crystal, symmetry, functional, remark, calculated band gap [eV], observed
Li₂Ga₇, #8, HSE, -, 0.31, -
Zr₃Mo₈SiO₃₂, #5, r²SCANh, -, 3.80, -
LiIrSn₄, #140, r²SCAN+rVV10, -, 0.00, -
normal spinel Mg2TiO4, Fd-3m, HSE, -, 6.30, -
NiPd₂F₉, #150, r²SCAN, -, 0.00, -
AgHf₇O₁₆, #1, HSE, -, 1.44, -
NaCu₂NbS₄, #40, DD-r²SCANH with spin-orbit coupling, -, 3.29, -
ordered CuGaTe₁.₅S₀.₅, #5, HSE, -, 1.48, -
KLiZnTe2, I-4m2, HSE, -, 2.39, -
Bi₈Se₃, #166, HSE, -, 0.00, -
KCdAs, #129, HSE, -, 0.84, -
MnIrO₄, #109, HSE, -, 1.25, -
DyAsTe, #62, HSE, 4f levels left out, 0.59, -
aluminum tantalate, #12, HSE, -, 5.78, -
TlCuTe2, I-42d, HSE, without spin-orbit coupling, 0.09, TlCuTe2 (phase not stated): band gap = 0.9 eV
ZnGaAsS, R3m, HSE, -, 1.92, -
Rh₄SnSb, #26, r²SCAN, -, 0.00, -
AgMnBr₄, #14, HSE, -, 0.19, -
villiaumite (sodium fluoride), -, HSE, -, 8.73, band gap = 11.6 eV (NaCl structure)
Ba11Sr4PdO16, I4/mmm, r²SCAN0, -, 3.58, -
PbTe₃, #113, HSE06+D3, -, 0.17, -
CaNbO₄, #2, HSE, -, 4.70, -
tetragonal TmAgTe₂, -, HSE, 4f levels left out, 1.39, -
Zn₂GeS₄, #82, HSE, -, 3.11, -